Calculated properties

Q: What does PET-OMAD-S (machine-learned potential) give for Al6AsP2Sb3 (space group Cm, monoclinic) (+0.8% uniaxial strain parallel to [001])?
A: The strain-induced change in total energy is 0.436 meV atom⁻¹ and the σ (uniaxial, tension positive) is 0.690 GPa.

Q: What does PET-OMat-S (machine-learned potential) give for ZnCdHg2S2Te2 (space group P3m1, trigonal) (biaxial ε∥ = +1%, (0001) plane)?
A: The strain-induced change in total energy is 1.362 meV atom⁻¹ and the ⟨σ∥⟩ (tension positive) is 0.729 GPa.

Task: estimate the optB86b-vdW result for a sheet of ZrSSe (+1% biaxial strain in its plane).
Answer: strain-induced change in total energy 1.991 meV atom⁻¹ and average in-plane stress σ2D (+ tensile, − compressive) 0.842 N/m

Task: estimate the PET-MAD-S 1.6 (machine-learned potential) result for delafossite PtCoO2 (biaxial ε∥ = -2.25%, (0001) plane).
Answer: strain-induced change in total energy 16.95 meV atom⁻¹ and ⟨σ∥⟩ (tension positive) -12.00 GPa

Q: What does DFT (PBE) give for cubic CsPbF3 (space group Pm-3m) (+2% biaxial strain in the (001) plane, other dimensions held)?
A: The strain-induced change in total energy is 4.550 meV atom⁻¹ and the ⟨σ∥⟩ (tension positive) is 1.738 GPa.

Q: What does SevenNet-0 (machine-learned potential) give for RuNiGe4 (space group R-3m, rhombohedral) (+3% biaxial strain parallel to (11-20), zero out-of-plane strain)?
A: The strain-induced change in total energy is 21.13 meV atom⁻¹ and the ⟨σ∥⟩ (tension positive) is 6.239 GPa.

Task: estimate the r2SCAN+rVV10 result for Sb3AsSe3 (space group R3m) (-1.2% uniaxial strain along [1-100]).
Answer: strain-induced change in total energy 0.328 meV atom⁻¹ and σ (uniaxial, tension positive) -0.265 GPa

Q: What does DFT (PBEsol) give for a sheet of GaAsP2 (+1.5% uniaxial strain along a shortest lattice vector)?
A: The strain-induced change in total energy is 1.724 meV atom⁻¹ and the in-plane uniaxial stress (+ tensile, − compressive) is 1.078 N/m.

Task: estimate the MACE-MPA-0 (machine-learned potential) result for ordered GaP0.5As0.5 (space group P-4m2, tetragonal) (biaxial ε∥ = +0.5%, (100) plane).
Answer: strain-induced change in total energy 0.494 meV atom⁻¹ and ⟨σ∥⟩ (tension positive) 0.711 GPa

Q: What does DFT (PBE) give for ordered Hf0.75Zr0.25O2 (space group P-4m2, tetragonal) (+1.5% uniaxial strain parallel to [100])?
A: The strain-induced change in total energy is 1.572 meV atom⁻¹ and the σ (uniaxial, tension positive) is 3.105 GPa.

Task: estimate the r2SCAN meta-GGA result for BaPbSn2O6 (space group Amm2) (-0.5% biaxial strain in the (001) plane).
Answer: strain-induced change in total energy 0.692 meV atom⁻¹ and ⟨σ∥⟩ (tension positive) -1.615 GPa

Q: What does PET-MAD-S 1.6 (machine-learned potential) give for TiMoSi4 (space group Amm2, orthorhombic) (biaxial ε∥ = +2%, (001) plane)?
A: The strain-induced change in total energy is 10.56 meV atom⁻¹ and the ⟨σ∥⟩ (tension positive) is 6.185 GPa.